Calculated properties

DD-PBE0 on HSE06 geometries predicts that the complex formed by Ti at the In position and an O self-interstitial in bixbyite indium oxide (charge +2, spin 1/2, on the In site with 6 O at a mean 2.19 Å, about C1 symmetry, nucleus: In with 6 O at 2.13 to 2.24 Å, 4.94 Å from the atom with the most spin) (remark: the sign means little, as η is near 1) has a NQCC of ¹¹⁵In of 91.4 MHz.

r2SCAN on HSE06 geometries gives the complex formed by In at the Sn position and In at the Sn position in rutile tin dioxide in P4_2/mnm (charge 0, spin 1, about Cs symmetry, nucleus: In with 6 O at 2.07 to 2.30 Å, part of the defect, 2.25 Å from the atom with the most spin) a NQCC of ¹¹⁵In of 192 MHz and an atomic spin population (Voronoi partitioning) of -0.010 electrons.